Y6InGaN8 (C2/m), ε = +1.6% along [010], all other strain components zero
functional: DFT (LDA)
hole mass (harmonic mean over directions): 0.767 m_e
energy relative to the unstrained cell: 3.213 meV/atom
uniaxial stress, positive in tension: 5.001 GPa

Sr2HfTiO6 (P4mm)
functional: DFT-PBEsol
hole mass (harmonic mean over directions): 1.241 m_e

InSc2AlSe6 (R3)
functional: DFT (LDA)
hole mass (harmonic mean over directions): 0.884 m_e

Y2InGaS6 (P-6m2)
functional: DFT-PBEsol
remark: doubtful: the gap is so narrow that the bands may be inverted
hole mass (harmonic mean over directions): 0.606 m_e

Sr2Ca2Bi2O (Imm2)
functional: DFT-PBEsol
hole mass (harmonic mean over directions): 0.183 m_e
shear modulus (Hill average): 25.55 GPa
Young's modulus (Hill average): 63.00 GPa

GeSiO4 (Pmn21), applied [001]–[100] shear of +4.5%
functional: DFT (LDA)
hole mass (harmonic mean over directions): 1.266 m_e

Mg2HfZrO6 (P4/mmm)
functional: mBJ
remark: doubtful
hole mass (harmonic mean over directions): 1.820 m_e

SnGe2N4 (Imma)
functional: r²SCAN+rVV10
hole mass (harmonic mean over directions): 0.707 m_e